Ba3Zr2O9 (C2/m, monoclinic) | the learned potential PET-MAD, at its own relaxed structure and not DFT's | V0 (MLIP-relaxed structure): 15.44 Å3/atom | E_f (MLIP energies, MLIP-relaxed geometries): -2.945 eV per atom | ΔE_MLIP vs. competing phases (all phases MLIP-relaxed): 90 meV per atom
PbSnAsP (P4/nmm, tetragonal) | the learned potential PET-MAD, at its own relaxed structure and not DFT's | V0 (MLIP-relaxed structure): 24.46 Å3/atom | E_f (MLIP energies, MLIP-relaxed geometries): 0.045 eV per atom | ΔE_MLIP vs. competing phases (all phases MLIP-relaxed): 122 meV per atom